First-principles data

film of CuAl2 (211) [I4/mcm] on CdTe (110) [F-43m]
functional: r²SCAN+rVV10 with HSE06 band edges
remark: this method failed a lab check: a barrier's change between two metals on one substrate
Schottky barrier Φn: 0.07 eV
Schottky barrier Φp: 1.22 eV

Hf2Si on Si (110), with segregated Y
functional: r²SCAN with HSE06 band edges
remark: this method failed its lab check
Schottky barrier Φn: 0.31 eV
Schottky barrier Φp: 0.81 eV